Simulation summary

monoclinic ZrO2 (P21/c), Mn on Zr's site, charge 0, spin 3/2, about C1 symmetry, nucleus: O with 1 Mn at 1.85 Å and 2 Zr at 2.10 Å, 1.85 Å from the atom with the most spin by DD-PBE0 on HSE06 geometries -> ¹⁷O isotropic hyperfine coupling constant 0.37 MHz, ¹⁷O anisotropic hfi parameter (A∥ − a)/2 5.72 MHz, oxygen-17 quadrupole coupling constant (QCC) -5.25 MHz, integrated spin magnetization in the atom's Voronoi volume -0.035 electrons